Simulation summary

| crystal | space group | system | theory | remark | result |
|---|---|---|---|---|---|
| unsupported w-ZnO(0001) film (P6_3mc, 3 cation layers) | - | 2×2 cell, with 1 × (O²⁻ added on the positive face and O²⁻ taken off on the negative face) per 36 Å² cell | PBEsol on r²SCAN+rVV10 geometries | not checked against measurements; rough, as the bare film leaves this phase | energy change relative to the bare film per pair of surface charges added (negative = favorable) 2.356 eV |
| TiN | Fm-3m | kink in the step along [010] on the (100) surface, unreconstructed, from the vicinal (21 -1 5) surface with kinks 10.5 Å apart and terraces 8.8 Å wide, the sort of kink that has 0.5 more N atoms than the crystal and its terraces would have, for the N atom with 3 neighbours within 2.53 Å | PBEsol | - | outward displacement from the bulk position normal to the vicinal surface -0.03 angstrom; average relative bond-length change Δd/d_bulk -7.1 % |
| diamond-cubic germanium | - | substitutional silver dopant, net spin 1 μB at charge 0 and 2 μB at charge -1 | HSE06 | the spin is unsure; such values missed their lab check | PL FWHM (0 K, electron capture, initial charge 0) 0.06 eV; full width at half maximum of the emission band at 0 K for hole capture at charge -1 0.04 eV |
| monoclinic zirconia | - | iron substituting for zirconium, charge +2, spin 3, about C1 symmetry, nucleus: O with 1 Fe at 1.94 Å and 3 Zr at 2.26 to 2.73 Å, 1.94 Å from the atom with the most spin | PBEsol on HSE06 geometries | not a gapped ground state in this method | Fermi contact hyperfine coupling a_iso of ¹⁷O -4.83 MHz; ¹⁷O anisotropic hfi parameter (A∥ − a)/2 -3.24 MHz; e²qQ/h for ¹⁷O -2.48 MHz; atomic spin population (Voronoi partitioning) 0.212 electrons |
| adsorbate-free Ru (0001) facet | - | B atom (in BCl2; bonded to 2 Cl, and to 3 Ru of the surface) of reacted BCl3 (split into BCl2 (on Ru) and Cl (on Ru)), coverage 0.99 per nm² | RPBE ΔSCF on r²SCAN+rVV10 geometries | its lab check passed, but had no case like this; other products may be lower | binding energy E_b of the boron 1s level with respect to the Fermi energy after calibration to one experimental line 190.36 eV |
| the gas-phase dissociation IrH(CO) → IrH + CO | - | - | r²SCAN-D4//ωB97X-D3(BJ) | not checked against measurements; includes a large, rough spin-orbit shift | dissociation energy at 0 K 2.81 eV |
| hexagonal La2O3 | P-3m1 | Zn on La's site next to a vacancy of La, in the lowest form on its migration path | r2SCAN | the pair may not be bound; a rival form or path lies close; an unsure charge correction; not checked against measurements | ΔV_rel (q = -4, E_F = E_V) 2.0 Å^3; relaxation volume in charge state -4 with the Fermi level at the conduction band minimum 0.8 Å^3 |
| molybdenite (molybdenum disulfide) | P6₃/mmc | calcium substituting for molybdenum, in the growth that favours it most, with chemical potentials relative to the elements of -4.95 eV for Ca and -2.97 eV for Mo | r²SCAN+rVV10 with HSE06 band edges | an unsure finite-size correction; not checked against measurements | defect formation energy of the -3 charge state for E_F at the valence band edge 7.51 eV |
| a-InGaZnO₄ (6.9 OH/nm²) | - | reaction Ru(tmm)(CO)3 → Ru(tmm)(CO)2* + CO (Ru(tmm)(CO)3 = tricarbonyl(trimethylenemethane)ruthenium), 1.16 nm² cell | ωB97M-V//r²SCAN+rVV10 | not checked against measurements; one patch of a glass that a learned potential made; the slab has a lower form | reaction energy before product desorption, relative to the separated reactants 0.08 eV; ΔE_rxn (separated reactants → separated products) 0.23 eV; gaseous product desorption energy 0.15 eV |
| baddeleyite-type hafnium oxide | - | gold substituting for hafnium, net spin 0 μB at charge +1 and 1 μB at charge 0, in a metastable form at charge 0 | r2SCAN | one charge is never the lowest (negative U); such values missed their lab check | reorganisation energy λ for q = +1, starting at the q = 0 equilibrium geometry 1.04 eV; Huang–Rhys factor in charge state +1, starting from the geometry of charge state 0 21; effective phonon frequency ħΩ for charge state +1 in the +1/0 configuration coordinate diagram 42 meV; reorganisation energy λ for q = 0, starting at the q = +1 equilibrium geometry 1.15 eV; Huang–Rhys factor in charge state 0, starting from the geometry of charge state +1 27; effective phonon frequency ħΩ for charge state 0 in the +1/0 configuration coordinate diagram 37 meV |
| dissociative electron attachment to gas-phase TiCl₃(NCO) producing TiCl₃⁻ and NCO | - | - | r²SCAN-D4//ωB97X-D3(BJ) | not checked against measurements | 0 K thermochemical threshold energy 2.39 eV |
| InP(001)-2×2:H | - | neutral Ge atom on In's site, one H on each dimer, 1.39 nm² cell | HSE06-D3(BJ)//r²SCAN+rVV10 | r2SCAN+rVV10 missed its lab check | segregation energy from the tenth atomic layer to the second atomic layer (negative if favourable) -0.44 eV; segregation energy from the tenth atomic layer to the fourth atomic layer (negative if favourable) -0.22 eV; segregation energy from the tenth atomic layer to the sixth atomic layer (negative if favourable) -0.05 eV; segregation energy from the tenth atomic layer to the eighth atomic layer (negative if favourable) -0.02 eV |
| hydrogen interstitial defect in a-Ga-Zn-O, Ga/Zn = 5/1 | - | mean over samples | HSE06 (relaxed in HSE06) | a learned potential made the glass; the activation energy is too high, to judge by measurements | long-range diffusion barrier relative to the most stable site, q = +1 1.40 eV |
| isolated system of one neutral hydrogen atom and one neutral chromium atom | - | lowest electronic state found, spin-unrestricted | scalar-relativistic Hartree-Fock | unlike r2SCAN's | net number of unpaired electrons at 0.4 Å 3; net number of unpaired electrons at 0.45 Å 3; net number of unpaired electrons at 0.5 Å 3; net number of unpaired electrons at 0.6 Å 3; net number of unpaired electrons at 0.7 Å 3 |
| ruthenium diboride (RuB₂) | Pmmn | - | RPBE//rev-vdW-DF2 | not checked against measurements; has imaginary modes | heat of formation at 298 K from harmonic phonons -0.300 eV/atom |
| the reaction Ru(chd)(CO)2* → Ru(chd)(CO)* + CO* on Ru/Si-terminated CsCl-type RuSi(110) | - | chd: 1,3-cyclohexadiene | optB88-vdW//rev-vdW-DF2 | this method puts whole depositions too far uphill | reaction energy at infinite separation of the adsorbed species -0.36 eV |